When the band of the Si-N stretch of NH2 bonded to Hf and Si (the lower in wavenumber of 2 such; 2 modes per cell) at the reacting site before the step N-HfCl2(NH2)* + NH3 → N-HfCl(NH2)2* + HCl (earlier: HfCl4 binds at N-H and loses Cl as HCl, then NH3 replaces the grafted group's Cl with NH2, releasing HCl) on β-Si3N4(0001) with 6.0 NH2 and 6.0 NH per nm² (1.5 nm² cell) is calculated with r2SCAN+rVV10 (remark: such values missed their lab check in r2SCAN+rVV10; less sure, as it couples to atoms that were held), the lowest harmonic normal-mode frequency within the band is 764 cm⁻¹ and the maximum harmonic wavenumber among the band's modes is 795 cm⁻¹. We ran r2SCAN+rVV10 on the band of the O-H stretch of weakly hydrogen-bonded OH bonded to Si (4 modes per cell) at the reacting site before the step O-MoOCl3* + NH3 → O-MoOCl2(NH2)* + HCl (earlier: MoOCl4 binds at O-H and loses Cl as HCl) on α-cristobalite SiO2(101) with 4.9 single silanols per nm² (1.6 nm² cell) (remark: such values missed their lab check in r2SCAN+rVV10) and found that its lowest harmonic normal-mode frequency within the band is 3729 cm⁻¹, its maximum harmonic wavenumber among the band's modes is 3792 cm⁻¹, its vibrational wavenumber (harmonic, probing field normal to the surface) is 3777 cm⁻¹ and its ω_harm (E ∥ surface) is 3746 cm⁻¹.